DFT results

r2SCANh predicts that Be5Cu4HfLi6S20Sn4 (I-4) has a calculated electronic band gap of 2.7 eV.
r²SCAN predicts that RuSb2 (Pa-3) has a magnetic moment per atom of 0.0 μ_B/atom.
HSE predicts that As32Ge15Pb2Zn15 (P-4) (spin polarization neglected) has a calculated electronic band gap of 0.0 eV.
r2SCAN+rVV10 predicts that NbRuW17S35 (P3m1) has an average volume per atom of 18 Å³/atom.
r²SCAN predicts that Ba13Bi11O36 (P-1) has a magnetic moment per atom of 0.0 μ_B/atom.
r²SCAN predicts that NSc2Zr(001) (Immm) has a surface energy of 1.4 J/m2.
GGA-PBEsol gives BaBiO3 (Pnma) a ΔEf of -1.8 eV/atom.
r²SCAN gives TaNi12Ge3 (P4/mmm) an average volume per atom of 11 Å³/atom.
r²SCAN predicts that PtSbSe (P2_13) has a crystallographic density Dx of 10.07 g/cm³, an energy above the lowest-energy combination of other phases of 19 meV per atom, an E_coh per atom of 4.05 eV/atom and a density of states at the Fermi energy of 0.44 per eV per atom.
HSE gives O4PaPr (C2/m) (remark: 4f levels left out) a calculated Eg^dir of 4.80 eV.
HSE predicts that OSe3Te (P1) has a calculated Eg^dir of 2.11 eV and a calculated electronic band gap Eg with SOC included of 1.71 eV.
r²SCAN gives Al7As16Ga8Y(110) (I-42m) (remark: perhaps lowered by a distortion) a surface energy of 1.2 J/m2.